Calculated properties

r2SCAN run on B1 F5 Li2 (P-1) finished: net spin moment = 0.00 μB per atom
isotropic Eliashberg theory in PBEsol run on Be2 Co1 Cu1 (P4/mmm) finished: isotropic Eliashberg T_c = 0.0 K
HSE06 run on SbI3 (P63/mmc) finished: computed minimum direct band gap = 2.78 eV [experiment: SbI3 (R-3): band gap 2.3 eV]
r2SCAN, of the electrons alone, at long wavelengths run on Ga1 O4 P1 (Cc) finished: real part of the refractive index = 1.528, refractive index anisotropy (Δn) = 0.006 [experiment: Ga1 O4 P1 (cristobalite type): refractive index 1.56 (at 589 nm)]
PBEsol run on Ga1 Li3 Pd1 (R3m), wavelength: 633, thickness: 10 finished: b* component in CIE L*a*b* color space = 15, C* = 15, solar absorptance α_s (flat surface) = 26 %, daylight transmittance at a film thickness of 10 nm = 45 %, spectral width of the hyperbolic region = 0.00 eV, reflectivity difference ΔR between polarisations at λ = 633 nm = 18 points
r2SCAN run on Au1 Ga3 Mg2 (R-3m) finished: net spin moment = 0.00 μB per atom
HSE06 run on K1 Rb1 Se2 (P-62m) finished: computed minimum direct band gap = 2.19 eV
r2SCAN run on La5 Ru2 (C2/c) finished: Fermi velocity = 2.11 10⁵ m/s
HSE06 run on CsLuO2 (P63/mmc) finished: E_form = -2.66 eV per atom
r2SCAN+rVV10 run on Cd3 Se5 Sn1 (P1) finished: E_form = -0.60 eV per atom
HSE06 run on AgC4N3 (Ima2) finished: computed minimum direct band gap = 4.74 eV
r2SCAN run on B2 O6 Rb1 Ta1 (Pmn21) finished: E_form = -2.78 eV per atom